r2SCAN+rVV10 gives monoclinic Ba4GeAt4 in No. 12 an electrons per atom (filled shells, At 6p) of 5.7 and a band centre from the valence band top (filled shells, At 6p) of -3.75 eV.